{"formula": "cubic zirconium(IV) selenide (ZrSe2)", "sg": "No. 225", "xc": "LDA (VWN)", "mean Fermi speed [10⁵ m/s]": 3.363}
{"formula": "cubic Pd-Cd compound PdCd3", "sg": "No. 221", "xc": "LDA", "mean Fermi speed [10⁵ m/s]": 11.96}
{"formula": "BaSnCSe", "sg": "R3m", "case": "at 2 GPa", "xc": "r2SCAN", "mean Fermi speed [10⁵ m/s]": 2.245}
{"formula": "ZnPt", "sg": "Pm-3m", "xc": "LDA", "remark": "doubtful", "mean Fermi speed [10⁵ m/s]": 5.619}
{"formula": "cubic Zr-Sc compound Zr3Sc", "sg": "No. 221", "case": "on the lattice of CeZr3", "xc": "r2SCAN", "mean Fermi speed [10⁵ m/s]": 2.882}
{"formula": "bcc metallic silver", "xc": "r2SCAN", "mean Fermi speed [10⁵ m/s]": 14.38}
{"formula": "PtNiS2", "sg": "Pmmm", "xc": "PBEsol+SOC", "remark": "doubtful", "mean Fermi speed [10⁵ m/s]": 2.543}
{"formula": "B1 silver monofluoride", "case": "+2.4% uniaxial strain along [001], other dimensions held", "xc": "TPSS", "mean Fermi speed [10⁵ m/s]": 2.212}
{"formula": "rock-salt thulium monoarsenide", "xc": "r2SCAN", "mean Fermi speed [10⁵ m/s]": 1.202, "spin polarization P close to the Fermi level [%]": -90.08, "largest atomic spin magnetic moment [Bohr magnetons]": 1.627}
{"formula": "tetragonal Ti-Co-Cu-Ni compound TiCoCuNi", "sg": "No. 99", "case": "on the lattice of TiCoCuAl", "xc": "LDA", "remark": "doubtful", "mean Fermi speed [10⁵ m/s]": 1.876}
{"formula": "cubic gold diantimonide (AuSb2)", "sg": "No. 225", "xc": "PBEsol", "mean Fermi speed [10⁵ m/s]": 11.40, "C11 [GPa]": 96.97, "C12 [GPa]": 77.12, "C44 [GPa]": -5.59}
{"formula": "B2 iron monosilicide", "xc": "LDA", "mean Fermi speed [10⁵ m/s]": 2.092, "energy relative to the P213 phase [meV/atom]": 1.71}
{"formula": "rhombohedral ordered ScTe0.5Se0.5", "sg": "No. 166", "xc": "r2SCAN", "remark": "doubtful", "mean Fermi speed [10⁵ m/s]": 3.525}
{"formula": "cubic holmium monoarsenide (HoAs)", "sg": "No. 225", "case": "+3% biaxial strain in the (110) plane", "xc": "revTPSS", "remark": "not the ground state", "mean Fermi speed [10⁵ m/s]": 1.302, "largest atomic spin magnetic moment [Bohr magnetons]": 3.731}
{"formula": "PdTe2", "sg": "P-3m1", "xc": "rev-vdW-DF2", "remark": "doubtful", "mean Fermi speed [10⁵ m/s]": 6.073, "energy relative to the pyrite phase [meV/atom]": -41.12}
{"formula": "awaruite (Ni3Fe)", "xc": "PBE", "remark": "doubtful", "mean Fermi speed [10⁵ m/s]": 3.317}
{"formula": "tetra-auricupride (AuCu)", "case": "-1% biaxial strain in the (001) plane", "xc": "LDA", "remark": "doubtful", "mean Fermi speed [10⁵ m/s]": 10.49, "strain energy [meV/atom]": 1.497}
{"formula": "tetragonal tin cadmium sulfide (SnCdS2)", "sg": "No. 99", "xc": "LDA", "mean Fermi speed [10⁵ m/s]": 3.770}
{"formula": "BiSi3", "sg": "Im-3m", "case": "-1% biaxial strain in the (001) plane", "xc": "WC", "remark": "doubtful", "mean Fermi speed [10⁵ m/s]": 8.920}
{"formula": "cubic niobium silicide (Nb3Si)", "sg": "No. 221", "xc": "PBE", "mean Fermi speed [10⁵ m/s]": 2.978}
{"formula": "trigonal Ni-Al compound NiAl2", "sg": "No. 164", "xc": "optB88-vdW", "remark": "doubtful", "mean Fermi speed [10⁵ m/s]": 5.847}
{"formula": "BaGe", "sg": "Cmcm", "xc": "PBEsol", "remark": "doubtful", "mean Fermi speed [10⁵ m/s]": 3.188}
{"formula": "cubic Al-Co compound AlCo", "sg": "No. 221", "case": "on the lattice of HfCo", "xc": "PBE", "mean Fermi speed [10⁵ m/s]": 3.316, "largest atomic spin magnetic moment [Bohr magnetons]": 0.505}
{"formula": "hcp elemental magnesium", "sg": "No. 194", "case": "at 1.5 GPa", "xc": "PBEsol", "remark": "doubtful", "mean Fermi speed [10⁵ m/s]": 9.167}